Computed values

Q: What does BEEF-vdW on rev-vdW-DF2 geometries give for an ordered monolayer of the thiol C2H6S (R-SH → RS* + ½ H2, R = ethyl) on pristine (111) facet of Al (4.15 molecules per nm², 2 per cell) (remark: not checked against measurements)?
A: The bare-surface work function Φ$_{0}$ is 4.27 eV.